Calculated properties

Q: What does PBE0-D3(BJ) give for gaseous PCl2(OH)?
A: The d_P-Cl (central atom-ligand bond) is 2.069 Å, the d_P-O (central atom-ligand bond) is 1.604 Å, the IAO atomic charge at the P centre is 0.94 e and the Q_Bader of the central P is 1.90 e.

Q: What does PBE0-D3(BJ) give for gaseous PCl2(NCO)?
A: The d_P-Cl (central atom-ligand bond) is 2.050 Å, the d_P-N (central atom-ligand bond) is 1.681 Å, the IAO atomic charge at the P centre is 0.85 e and the Q_Bader of the central P is 1.86 e.

Q: What does ωB97X-D3(BJ) give for gaseous PCl2Br (name: bromodichlorophosphine)?
A: The r(P-Cl) (center to ligand) is 2.039 Å, the P–Br separation is 2.209 Å, the bond angle ∠(Br–P–Cl) is 100 deg and the Cl–P–Cl angle is 100 deg.